{"formula": "AuHf2Mo", "sg": "P4/mmm, #123", "case": "197Au Mössbauer spectrum", "xc": "r2SCAN meta-GGA", "quadrupolar splitting for Au [mm/s]": -2.65, "Vzz at the Au nucleus [×10²¹ V/m²]": -24.9, "Au-site field-gradient asymmetry parameter": 0.00}